Calculated properties

* Cs2SnCl6 in P-3m1: vdW-DF2 (remark: doubtful) hole effective mass mh* harmonically averaged over directions 3.458 m₀
* CoV7 in Im-3m, no. 229, Mo-for-vanadium substitution (Mo_{V}) (next to 8 V), 1/28 substitution: BEEF-vdW (remark: doubtful: it includes the strain energy of another functional's geometry) energy of substitution -0.22 eV
* Hf3RuPd2 in P4/mmm, (110) surface, 4.5 Å film: PBEsol surface energy γ 1.74 J m⁻²
* ordered AlTe0.5Se0.5 in P3m1, no. 156, Zn-for-Al substitution (ZnAl) (site 2 of 4), 1/16 substitution: HSE06+D3(BJ) (remark: doubtful: it includes the strain energy of another functional's geometry) energy of substitution 0.94 eV
* Cu6NiSc2(001) in C2/m, no. 12, d_slab = 11.2 Å: r2SCAN nearest-neighbor distance averaged over all atoms 2.509 Å, extent of the slab's atomic coordinates along the surface normal 9.515 Å, closest atom–atom distance 2.454 Å
* Sn3InAu2 in P-6m2, no. 187, neutral Sn on the In site (SnIn), 36-atom host supercell, chemical potentials taken from the elemental phases: WC (remark: doubtful: it includes the strain energy of another functional's geometry) defect formation enthalpy ΔHf -0.14 eV
* Zr2Al4C5 in C2/m, no. 12: HSE06 DOS near EF (about ±0.4 eV) 0.106 states/eV per atom
* GaInYLa(110) in F-43m, no. 216, d_slab = 10.5 Å: MACE-MPA-0 (machine-learned potential) surface energy γ 0.84 J m⁻²
* Al3IrHf2 in R-3m, no. 166, neutral Hf on the Ir site (HfIr), supercell of 24 atoms: optB88-vdW DOS near EF (about ±0.4 eV) 0.735 states/eV per atom
* YRuO3 in Pnma, (001) surface, 5.1 Å film: HSE06 CBM depth below vacuum 3.82 eV
* NbTa2Sc3C6 in C2/m, no. 12: HSE06 (remark: doubtful: it includes the strain energy of another functional's geometry) formation energy from the elements -0.81 eV/atom
* Mo7W5 in P2/m, no. 10, neutral C at an interstitial site (C_{i}), 24-site supercell, μ_W at the W-rich limit: HSE06 (remark: doubtful: it includes the strain energy of another functional's geometry) defect formation enthalpy ΔHf 1.61 eV
* Pd3Ti(100) in I4/mmm, no. 139, d_slab = 3.9 Å: r2SCAN DOS near EF (about ±0.2 eV) 1.018 states/eV per atom
* Ag2PdCr in P4/mmm, no. 123: HSE06 DOS near EF (about ±0.4 eV) 0.273 states/eV per atom, spin polarisation near the Fermi level 37.66 %, G_VRH 40.38 GPa, Young's modulus E in the Hill approximation 107.2 GPa, elastic modulus C11 132.3 GPa, elastic modulus C12 93.57 GPa
* Ni3Mg in P-4m2, no. 115, neutral missing Ni atom (VNi) (16-fold site), 24-site supercell, μ_Mg at the Mg-rich limit: MS-B86bl (remark: doubtful: it includes the strain energy of another functional's geometry) defect formation enthalpy ΔHf 1.05 eV
* Nd2O2S in P-3m1, (11-20) surface, 3.9 Å film: PBEsol+SOC max. atomic spin moment ms 2.800 μ_B, largest absolute orbital contribution to an atom's magnetic moment 1.721 μ_B
* Mg2Y3Au3Zn in Amm2, (010) surface, 6.5 Å film: HSE06 workfunction 3.21 eV
* DyLiRb2Br6 in P4/mmm, no. 123: SOGGA11 net magnetic moment μ 0.50 μ_B/atom
* Zn4Ge4SiAs7 in P1, no. 1, middle dopant–dopant configuration: r²SCAN+D3(BJ)-ATM+SOC (remark: doubtful: it includes the strain energy of another functional's geometry) pair interaction energy E_int (negative values indicate attraction) 0.038 eV
* MoTaHf2Si2(100) in Pmn2_1, no. 31, d_slab = 3.5 Å: HSE06 theoretical band gap 0.00 eV
* orthorhombic TiNiSi in Pnma: PBEsol+DMFT theoretical band gap 0.00 eV
* GaIr2Ti8(001) in C2/m, no. 12, d_slab = 11.9 Å: PBEsol workfunction 3.62 eV
* Al2GaIn3P6 in Cm, no. 8, neutral missing P atom (VP) (site 6 of 6), supercell of 36 atoms: PBEsol (remark: doubtful) total spin moment per cell 0.086 μ_B, max. atomic spin moment ms 0.007 μ_B
* Ca3VN3 in Cmcm: MACE-MPA-0 (machine-learned potential) formation energy from the elements -1.06 eV/atom
* CoCrTi2 in Fm-3m, no. 225: vdW-DF-C09 (remark: doubtful: it includes the strain energy of another functional's geometry) formation energy from the elements -0.23 eV/atom
* YCo4Sn6 in I-42m: r2SCAN formation energy from the elements -0.15 eV/atom
* CaMg5Y4 in P4/mmm: PET-OMAD-S (machine-learned potential) formation energy from the elements -0.10 eV/atom
* Ag3RbK2O6 in P2/m, no. 10: r²SCAN-L formation energy from the elements -0.80 eV/atom
* Sn2ZnTm(100) in P4/nmm, no. 129, d_slab = 4.4 Å: PET-OMat-S (machine-learned potential) surface energy γ 0.82 J m⁻²
* Rh2Au3Zn4 in P-3m1, neutral Rh-on-Au antisite (next to 6 Rh and 8 Zn), 36-atom cell: r²SCAN+SOC DOS near EF (about ±0.4 eV) 0.264 states/eV per atom
* AlCu12PtCo2 in C2/m, no. 12, neutral Al on the Co site (AlCo), 32-atom host supercell, chemical potentials taken from the elemental phases: MACE-MPA-0 (machine-learned potential) defect formation enthalpy ΔHf -1.43 eV
* Sn3Sc4Y2O2 in I4/mmm, no. 139: r2SCAN formation energy from the elements -1.73 eV/atom